Calculated properties

When an adsorbed fluorine atom on freestanding single-layer WSe2 (2H phase) under a biaxial tensile strain of 2% is calculated with HSE06 (remark: such sites, shapes and spins missed their lab check), the height of the F atom above the outermost atomic plane (q = 0) is 1.75 Å, the Bader charge of the F atom in charge state 0 is -0.60 e, the total spin magnetization for charge state -1 is 0.0 μ_B, the separation between the F atom and its closest neighbour, Se, for q = -1 is 2.52 Å, the height of the F atom above the outermost atomic plane (q = -1) is 1.67 Å and the Bader charge of the F atom in charge state -1 is -0.80 e.